Calculated properties

When the surface reaction MoO(NH2)(ads) → MoO(ads) + NH2(ads) on Mo/N-terminated β-Mo2N(001) is calculated with rev-vdW-DF2, the Mo-N bond length in the transition state (breaking bond) is 2.98 Å, the imaginary frequency of the transition state (magnitude, rigid slab) is 176 cm⁻¹, the q_ads(TS), net Bader charge is -0.87 e and the zero-point energy correction to the forward activation energy is -0.03 eV.
We ran DLPNO-CCSD(T)/CBS//B3LYP-D4 plus ωB97M-V/SMD solvation on F⁻-induced Si–N bond scission in Si(OH)3-N(SiH3)2 (a cluster representing silicon nitride) in water (3 extra explicit H2O, [etchant] = 1 M, associative pathway) (remark: this method missed its lab check) and found that its G(reactant complex) − G(separated reactants) at 25 °C is 16.0 kJ/mol, its Gibbs free energy of the first transition state (Si-F bond formation) relative to the separated reactants at 25 °C is 45.4 kJ/mol, its ΔG for forming the first intermediate, an adduct, from the separate reactants at 25 °C is 28.8 kJ/mol, its relative free energy of the second transition structure (H transfer) at 25 °C, with the sum of the isolated reactants set to zero is 86.2 kJ/mol, its ΔG(IM2) relative to isolated reactants (adduct, T = 25 °C) is 83.0 kJ/mol and its Gibbs energy ΔG of the post-reactive complex relative to the reactants at infinite separation (25 °C) is 5.4 kJ/mol.
We ran r2SCAN+rVV10 on AlN(10-10), with one NH2 on each top Al and one H on each top N, after replacing 6.5 NH2 per nm² by Cl (0.93 nm² cell) (remark: from a provisional projection) and found that its ⟨ICOHP⟩ of intact Al–N back bonds, before modification, surface Al sites taking up 1 added Cl is -5.41 eV and its final-state average ICOHP of the unbroken back bonds to N of surface Al atoms having 1 added Cl neighbors is -5.33 eV.
When a Nb dopant on a Ga site in gallium arsenide (GaAs) is calculated with r²SCAN, the nearest-neighbour Nb–As distance, charge state +1 is 2.53 Å, the Nb dopant offset from the lattice site at q = +1 is 0.11 Å, the nearest-neighbour Nb–As distance, charge state 0 is 2.54 Å and the Nb dopant offset from the lattice site at q = 0 is 0.08 Å.